First-principles data

LiAgSiF6 (P-31c); DFT-r2SCAN; 4d-projected electron count per Ag site in the occupied bands: 10; band center ε_4d − E_VBM of occupied Ag states: -0.52 eV; 3p-projected electron count per Si site in the occupied bands: 0.6; band center ε_3p − E_VBM of occupied Si states: -6.71 eV; 2p-projected electron count per F site in the occupied bands: 5.7; band center ε_2p − E_VBM of occupied F states: -4.58 eV
Sr4Co3C5 (P-1); DFT-r2SCAN; bulk modulus K: 69 GPa